Simulation summary

At the r2SCAN level, Pb5CdSeTe5 [P3m1] shows an average volume per atom of 32.8 Å³ per atom.